{"formula": "AlGaSrS4", "sg": "P4/nbm", "xc": "r2SCAN+D3(BJ)-ATM", "heat of formation [eV atom⁻¹]": -1.60}
{"formula": "Cu5Ge", "sg": "R32", "xc": "SevenNet-0 (machine-learned potential)", "softest optical mode frequency at q = 0 (negative if unstable) [cm^-1]": 78.45}
{"formula": "ordered Cd0.25Hg0.75S0.75Te0.25", "sg": "Pmn2_1", "xc": "PET-OMat-S+D3(BJ) (machine-learned potential)", "softest optical mode frequency at q = 0 (negative if unstable) [cm^-1]": 10.93}
{"formula": "Ga6Sc2HfLa3", "sg": "Cmmm", "xc": "BLYP", "remark": "doubtful: it includes the strain energy of another functional's geometry", "mixing energy relative to LaScGa2 and LaHfGa2 in the P4/mmm structure [meV per atom]": -1.681}
{"formula": "ZrSc2CdO", "sg": "P4/mmm", "case": "with the lattice vectors of MgSc2ZrO", "xc": "HSE06", "softest optical mode frequency at q = 0 (negative if unstable) [cm^-1]": 126.3}
{"formula": "Al9IrMo2", "sg": "P312", "xc": "r2SCAN", "mean atomic volume [Å^3/atom]": 14.9}
{"formula": "Cu2PrB2", "sg": "Fmmm", "xc": "PBEsol+SOC", "average DOS within approximately ±0.4 eV of the Fermi level [states/eV per atom]": 1.474, "maximum site-projected spin moment [Bohr magnetons]": 1.519, "maximum absolute site-resolved orbital moment m_orb [Bohr magnetons]": 1.350}
{"formula": "ordered Hg0.2Zn0.8S0.2Te0.8", "sg": "R3m", "case": "[1-100] axis strained uniaxially by +1%", "xc": "r2SCAN", "ΔE vs. the undeformed cell [meV per atom]": 0.489, "tension-positive uniaxial stress [GPa]": 0.557}
{"formula": "AlAgMg2Se4", "sg": "I-42m", "xc": "BEEF-vdW", "θD from elastic constants [K]": 232.1}
{"formula": "ZnS", "sg": "P3m1", "xc": "AK13", "computed lowest direct bandgap [eV]": 3.755, "experiment": "ZnS (β, F-43m): band gap = 3.6 eV (0 K)"}
{"formula": "ZnAl2Te4", "sg": "P-42m", "xc": "WC", "computed bandgap energy [eV]": 1.51}
{"formula": "CuO", "sg": "P3m1", "xc": "mTASK", "average DOS within approximately ±0.2 eV of the Fermi level [states/eV per atom]": 1.101}